formula & case & method & length of the new Al-Si bond in the product [Å] \\
\hline
H:Si(100)-2×1 with both atoms of every dimer singly terminated & reaction Si-H* + AlH3(NMe3) → Si-AlH2(NMe3)* + H2 (ligand exchange on a hydrogen-ended surface), slab area 1.18 nm² per cell & r2SCAN+rVV10 & 2.47 \\